Calculated properties

compound  space group  system  method  remark  result  expt.
Ag2AuSb4  C2/m  -  LDA (VWN)  -  DOS near EF (about ±0.2 eV) 0.489 states/eV per atom  -
NiTe  I4/m  -  r2SCAN meta-GGA  -  K0 82 GPa  NiTe (P63/mmc): bulk modulus = 103 GPa
cubic CaSiO3 perovskite  Pm-3m  (001)-plane biaxial strain: -1.5%  GGA-PBEsol  doubtful  orientationally averaged effective hole mass (harmonic average) 0.879 mₑ  -
ordered Ga0.875Al0.125Te0.125Se0.875  P3m1  -  HSE06+D3  -  volume per atom 25.9 Å3/atom  -
Mo5Ru3Ni2  Cm  -  r2SCAN meta-GGA  -  formation energy from the elements 0.14 eV/atom  -
Hf2Mn3Co  R-3m  -  PBEsol+DMFT  -  largest long-lived d-shell local moment in the paramagnetic state 0.634 Bohr magnetons; highest instantaneous on-site magnetic moment of the d electrons 2.096 Bohr magnetons; ratio of the quasiparticle effective mass to the band mass 1.594  -
Ga5AlP4Sb2  P3m1  -  PET-OMAD-S (machine-learned potential)  -  formation energy from the elements -0.27 eV/atom  -
MgZrCuRh  P-42m  -  MACE-MPA-0 (machine-learned potential)  without LO-TO splitting  ω_max(Γ) 264 cm⁻¹  -
TaWIr6  P-6m2  +1% biaxial strain in the (0001) plane  GGA-PBEsol  -  volume per atom 14.7 Å3/atom  -
Cu3AsSe4  Fmm2  -  PBEsol+D3(BJ)  -  DOS near EF (about ±0.4 eV) 0.417 states/eV per atom  -
Al5N3As2  Cm  -  SOGGA  -  formation energy from the elements -0.74 eV/atom  -
IrRuZnGa  F-43m  (110)-plane biaxial strain: +2%  DFT-LDA  -  DOS near EF (about ±0.2 eV) 0.973 states/eV per atom; mean Fermi speed 4.193 10⁵ m/s  -
Ta5Mo3  P4/mmm  -  r2SCAN meta-GGA  -  formation energy from the elements -0.17 eV/atom  -
Mg3Sn3Se4Te2  C2/m  -  GGA-PBEsol  -  DOS near EF (about ±0.4 eV) 0.103 states/eV per atom  -
B6PN3Sb2  P3m1  -  r2SCAN meta-GGA  -  calculated bandgap 0.00 eV  -
MnCo4Al5  P4/mmm  +1.5% uniaxial strain along [100]  GGA-PBEsol  -  total magnetic moment per atom 0.17 μB per atom  -
Li2InNiF8  Cmmm  -  r2SCAN meta-GGA  -  maximum local spin moment 0.905 Bohr magnetons  -
HfZr2NbO8  I4/mmm  -  LAK  doubtful: a missing or small moment may come from starting with too little spin, or none  DOS near EF (about ±0.4 eV) 0.403 states/eV per atom  -
Ti6Nb3FeRu2  Cmmm  -4.5% uniaxial strain along [100], other dimensions held  r2SCAN meta-GGA  -  DOS near EF (about ±0.4 eV) 0.742 states/eV per atom; longitudinal stress in uniaxial tension (+) or compression (−) -12.01 GPa  -
HfFe2Pd9  P4/mmm  -  AM05  -  calculated bandgap 0.00 eV  -
GaCoF6  R-3  -  r2SCAN meta-GGA  -  formation energy from the elements -2.48 eV/atom  -
ordered ScTa0.5Nb0.5O4  Pnc2  (001)-plane biaxial strain: -1.2%  r2SCAN meta-GGA  -  electron effective mass m* 1.58 mₑ  -
In3Ga3Sb5As  Pm  -  HSE06 hybrid DFT  -  calculated bandgap 0.39 eV  -
H4CoO2Br2  C2/m  -  PBEsol+SOC  -  maximum local spin moment 2.480 Bohr magnetons; maximum magnitude of the site-projected orbital moment 0.197 Bohr magnetons  -